DFT results

1. CNC(CH2)NC on Ru(0001): rev-vdW-DF2 shortest C–Ru bond length between adsorbate and surface 2.00 Å, shortest N–Ru bond length between adsorbate and surface 2.15 Å, maximum C-N bond length within the adsorbate 1.40 Å, intramolecular C–C bond length of the adsorbed species 1.46 Å, carbon–hydrogen bond length in the adsorbate 1.09 Å